With r2SCAN, we obtain for Cu2CdGeS2Te2 (Fmm2) a maximum phonon frequency at Γ (simulation cell) of 311.8 cm^-1.
Calculations on CsTl2I3 (P-3m1) with WC yield a computed E_g^dir of 2.409 eV.